## alpha-quartz SiO2 (P3221), N on O's site, net spin 2 μB at charge +1 and 1 μB at charge 0
r2SCAN results
remark: such values missed their lab check
effective phonon energy (charge +1, along the +1/0 configuration coordinate): 39 meV
relaxation energy (charge 0, from the geometry of charge +1): 1.41 eV
Huang Rhys factor (charge 0, from the geometry of charge +1): 27
effective phonon energy (charge 0, along the +1/0 configuration coordinate): 44 meV
emission width at 0 K (electron capture at charge +1): 0.71 eV

## amorphous InGaZnO4, O atom (bonded to 1 In, 1 Ga and 1 Zn; 2.97 Å from the defect) at an O vacancy holding one H (charge +1; as H on metal; the missing O was bonded to 3 In and 1 Zn; nearest metals Zn at 2.1 Å, In at 2.1 Å, In at 2.6 Å, In at 2.8 Å and Ga at 3.0 Å)
r2SCAN results
remark: not checked against measurements; a learned potential made the glass; the structure isn't a minimum in HSE06; without the cell's charged background, about 0.2 eV higher per unit of positive charge; with the core hole its sign may differ
initial-state O 1s binding-energy shift (relative to its element's mean in the defect-free film): 0.20 eV
initial-state O 1s binding-energy shift (relative to the same atom without the defect): 0.18 eV